compound; space group; method; volume per atom [Å³ per atom]
Tc12Fe17; I-43m; DFT-r2SCAN; 13